* monoclinic AsP₅ in Cm: MACE-MPA-0+D3(BJ) (machine-learned potential) B0 33 GPa
* orthorhombic Zn₃Ca₂SrBa₆ in Cmm2, +1.5% (001) biaxial strain: HSE computed electronic band gap 0.00 eV
* MgZr2Au3 in P4/mmm: GGA-PBEsol enthalpy of formation -0.57 eV atom⁻¹
* hexagonal NbZrN₂ in P-6: r²SCAN enthalpy of formation -1.50 eV atom⁻¹
* orthorhombic InKS₃ in Cmc2₁: r²SCAN directionally averaged hole effective mass (harmonic mean) 0.743 mₑ
* monoclinic Cu₅Ni in P2/m: LDA (remark: doubtful: it includes the strain energy of another functional's geometry) enthalpy of formation 0.02 eV atom⁻¹
* ZrTa3SiGe3Te4 in Cm: rVV10 B0 52 GPa
* monoclinic BiLaK₂Te₄ in P2/m: vdW-DF2 electron effective mass m* 0.23 mₑ